{"compound": "K3Ag3Bi2", "space_group": "R-3m", "method": "LDA", "remark": "without LO-TO splitting", "highest-frequency Γ mode without LO–TO splitting [cm^-1]": 199}
{"compound": "CrSe2 (chromium diselenide)", "space_group": "Pa-3", "method": "r2SCAN+rVV10", "net magnetization [μB/atom]": 0.71}
{"compound": "HfTaW2Si2", "space_group": "Fmm2", "method": "MS-B86bl", "atomic volume [Å3/atom]": 15.6}
{"compound": "VSe4", "space_group": "P4/mcc", "system": "fixed NbSe4 cell", "method": "HSE06", "calculated band gap [eV]": 0.00}
{"compound": "HfPtAl", "space_group": "P63/mmc", "system": "on the lattice of TiPtAl", "method": "PBEsol", "remark": "without LO-TO splitting", "highest-frequency Γ mode without LO–TO splitting [cm^-1]": 365}
{"compound": "Ta2NbWRu2", "space_group": "Cmmm", "system": "uniaxial strain ∥ [001]: +3%, transverse dimensions constant", "method": "r2SCAN", "lowest optical phonon frequency at Γ (imaginary shown as negative) [cm^-1]": 94.45}
{"compound": "ZnTeO4", "space_group": "P2/c", "system": "P = 12 GPa", "method": "r2SCAN+D3(BJ)-ATM", "atomic volume [Å3/atom]": 10.3}
{"compound": "ordered CdGe0.5Si0.5As2", "space_group": "I-4", "system": "P = 6 GPa", "method": "HSE06", "lowest optical phonon frequency at Γ (imaginary shown as negative) [cm^-1]": 39.08}
{"compound": "TiMoCN", "space_group": "P31m", "method": "LDA", "remark": "doubtful: it includes the strain energy of another functional's geometry", "formation energy per atom [eV/atom]": -0.81}
{"compound": "TaNbWCu", "space_group": "P4mm", "method": "PBEsol", "ρ × λ (directional average) [10⁻¹⁶ Ω m²]": 8.316, "ρλ figure of merit for basal-plane transport [10⁻¹⁶ Ω m²]": 8.784, "ρ0λ along c [10⁻¹⁶ Ω m²]": 7.515, "νH": 0.353, "aggregate compressional wave velocity VP [km s⁻¹]": 4.737, "vt (polycrystal) [km s⁻¹]": 2.256}
{"compound": "CaNiSi2", "space_group": "R-3m", "method": "MACE-MPA-0 (machine-learned potential)", "bulk elastic modulus [GPa]": 98}
{"compound": "LaZrCo2Ga2", "space_group": "P-3m1", "method": "PBEsol", "calculated band gap [eV]": 0.00}